Calculated properties

- intermetallic CoNiAu2Sn4 in P2/m, (100)-plane biaxial strain: +1%: LDA average DOS within approximately ±0.2 eV of the Fermi level 0.509 states/eV per atom
- intermetallic GaAl2 in I4/mmm, uniaxial ε_[100] = +1.6%, ε_⊥ = 0: AM05 (remark: doubtful: the k-mesh, or the interpolation on it, may be too coarse) average DOS within approximately ±0.2 eV of the Fermi level 0.361 states/eV per atom, Fermi velocity averaged over the Fermi surface 13.13 10⁵ m/s
- NaCl-type ScSb: SCAN average DOS within approximately ±0.2 eV of the Fermi level 0.150 states/eV per atom, Fermi velocity averaged over the Fermi surface 6.747 10⁵ m/s
- hcp Ag in P63/mmc: GGA-PBEsol average DOS within approximately ±0.2 eV of the Fermi level 0.297 states/eV per atom, unscreened plasma energy averaged over polarisation directions 8.980 eV, intraband plasma frequency ω_p (E ∥ ab) 8.970 eV, ω_p ∥ c 9.000 eV, orientationally averaged ρλ figure of merit 8.590 10⁻¹⁶ Ω m², (ρλ)_ab 8.431 10⁻¹⁶ Ω m²; vs experimental value: Ag (Fm-3m): plasma energy = 9.02 eV (Drude fit to optical data), plasma energy = 8.81 eV, plasma energy = 9.1 eV (Drude model parameter)